- Sc₄SiTe₂Se (P2/m): r²SCAN mean Bader charge (Sc) 1.58 e, mean Bader charge (Si) -2.09 e, mean Bader charge (Te) -1.34 e, mean Bader charge (Se) -1.54 e
- tetragonal strontium ferromolybdate (I4/m): r2SCAN+U mean Bader charge (Sr) 1.63 e, mean Bader charge (Fe) 1.93 e, mean Bader charge (Mo) 2.65 e, mean Bader charge (O) -1.31 e
- RbCo(SO4)2 (P-1): r2SCAN+U mean Bader charge (Rb) 0.92 e, mean Bader charge (Co) 1.90 e, mean Bader charge (S) 4.10 e, mean Bader charge (O) -1.38 e
- Nb4Ir5Al (P4/mmm): r²SCAN mean Bader charge (Nb) 1.25 e, mean Bader charge (Ir) -1.45 e, mean Bader charge (Al) 2.26 e
- AgPdSbTe3 (Pnma): r2SCAN+rVV10 mean Bader charge (Ag) 0.13 e, mean Bader charge (Pd) -0.24 e, mean Bader charge (Sb) 0.48 e, mean Bader charge (Te) -0.12 e
- BaLaAu2Zn2 (P-3m1): r²SCAN mean Bader charge (Ba) 1.27 e, mean Bader charge (La) 1.55 e, mean Bader charge (Au) -1.30 e, mean Bader charge (Zn) -0.11 e
- Ba3Ge2Bi (Pmc21): r²SCAN mean Bader charge (Ba) 1.21 e, mean Bader charge (Ge) -1.05 e, mean Bader charge (Bi) -1.55 e
- YMgNi₁₀ (Pmmm): r²SCAN mean Bader charge (Y) 1.74 e, mean Bader charge (Mg) 1.63 e, mean Bader charge (Ni) -0.34 e
- NaBaEuSi3O9 (P212121): r²SCAN mean Bader charge (Na) 0.89 e, mean Bader charge (Ba) 1.68 e, mean Bader charge (Eu) 2.19 e, mean Bader charge (Si) 3.31 e, mean Bader charge (O) -1.63 e
- NbCoB (P21/m): r²SCAN mean Bader charge (Nb) 1.35 e, mean Bader charge (Co) -0.27 e, mean Bader charge (B) -1.08 e
- ordered ZnSe₀.₂₅S₀.₇₅ (P4̄3m): r²SCAN mean Bader charge (Zn) 0.93 e, mean Bader charge (Se) -0.84 e, mean Bader charge (S) -0.96 e
- Sc₃SeI₄Cl₃ (P3m1): r2SCAN+rVV10 mean Bader charge (Sc) 1.86 e, mean Bader charge (Se) -1.06 e, mean Bader charge (I) -0.60 e, mean Bader charge (Cl) -0.71 e